V2NiSn6 [#140] by r2SCAN → largest atomic magnetic moment 2.08 μ_B, magnetization 0.00 T, absolute value of the spin polarization at EF 0.00 %, energy by which FM order is favored over the best competing order -194 meV per magnetic atom
YVCo3 [#59] by r2SCAN (remark: the magnetic order is undecided) → largest atomic magnetic moment 1.81 μ_B, magnetization 0.63 T, absolute value of the spin polarization at EF 14 %